Formula; System; Theory; Remark; Result
amorphous MgAl2O4; one N2 molecule, at one cell's bottleneck, in a ring of 3 Al, 2 Mg and 5 O atoms, centred 1.63 Å from the nearest atom of the undisturbed glass, closest contact N to O 2.28 Å; PBE0-D3(BJ) on r2SCAN+rVV10 geometries; "not checked against measurements; a learned potential made the glass; bonds of the glass change; a lower path may be missing; the gas is partly an ion, which semilocal DFT favours"; diffusion activation energy E_D (maximum along the most favourable pathway through the glass, measured from the most stable site) 2.77 eV
amorphous-phase Nb2O5; one triplet O2 molecule; PBE0-D3(BJ) on r2SCAN+rVV10 geometries; "not checked against measurements; a learned potential made the glass; the search can miss sites where the gas takes an electron or reacts; in some cells what the saddle joins is unconfirmed, or the top is approximate, as no saddle converged, or a lower path may be missing, or counted from a lower form of the glass"; median diffusion barrier over 5 cells (highest point on the lowest-barrier path through the glass, relative to the lowest-energy site) 1.82 eV
amorphous-phase WO3; one Ar atom; r2SCAN+rVV10; "not checked against measurements; a learned potential made the glass; its cells are open ones, with large voids; in some cells one of the path's saddles is unconfirmed, so the barrier may be too low, or counted from a lower form of the glass, or a lower path may be missing, or the top is approximate, as no saddle converged"; "median diffusion barrier over 3 cells (highest point on the lowest-barrier path through the glass, relative to the lowest-energy site) 0.16 eV; diffusion activation barrier E_D with zero-point vibrational energy (deepest well to the highest point on the easiest path through the amorphous matrix, median for 3 cells) 0.16 eV"
hydrogenated amorphous silicon carbonitride (SiCN:H) with 21% H (modelled as Si46N32C26H28); one Xe atom, at one cell's bottleneck, in a ring of 10 Si, 6 C and 4 N atoms, centred 1.83 Å from the nearest atom of the undisturbed glass, closest contact Xe to H 2.49 Å; rev-vdW-DF2 on r2SCAN+rVV10 geometries; "not checked against measurements; the glass is a bond-switching model; counted from a lower form of the glass"; diffusion activation energy E_D (maximum along the most favourable pathway through the glass, measured from the most stable site) 1.77 eV